| compound | space group | system | theory | result | lab value |
|---|---|---|---|---|---|
| RuCo3Si4 | R3, #146 | biaxial ε_∥ = +1%, (0001) plane | GGA-PBE | density of states N(E) averaged over approximately E_F ± 0.2 eV 0.589 states/eV per atom; spin polarisation in the vicinity of the Fermi level -51.40 %; max. atomic spin moment m_s 0.290 μB; E_strain 2.646 meV per atom; mean in-plane normal stress in the tension-positive convention 3.562 GPa | - |
| AgSbBr4 | P2/m | at 1 GPa | GGA-PBE | computed direct band gap 1.237 eV | - |
| HfTiTe4 | P-4m2, #115 | - | GGA-PBE | ρ_calc 7.055 g/cc; average nearest-neighbor distance 2.862 angstrom; unit-cell edge length a 4.914 angstrom; cell length c 7.180 angstrom; Te-site bond length averaged over the 2 nearest neighbours 2.862 angstrom | - |
| K5NaTe3 | P-62m, #189 | - | r2SCAN meta-GGA | ρ_calc 2.525 g/cc; average nearest-neighbor distance 3.279 angstrom; unit-cell edge length a 9.564 angstrom; cell length c 4.993 angstrom; mean distance between the Te site and its first-shell neighbors 2.931 angstrom | - |
| Sr2TiSnO6 | I4/m, #87 | in the Sr2HfSnO6 lattice | GGA-PBEsol | computed direct band gap 2.618 eV | - |
| Al2PSb | Ima2, #46 | - | GGA-PBEsol | average volume per atom 24.6 Å³/atom | - |
| In2GaP3 | I-4m2, #119 | biaxial ε_∥ = -2%, (110) plane | PET-MAD-S 1.6 (machine-learned potential) | average volume per atom 23.3 Å³/atom | - |
| 2H-GaS | - | biaxial ε_∥ = +1%, (0001) plane | HSE06@PBE | computed direct band gap 2.190 eV | unstrained GaS (hexagonal, P63/mmc): smallest direct gap = 3.05 eV |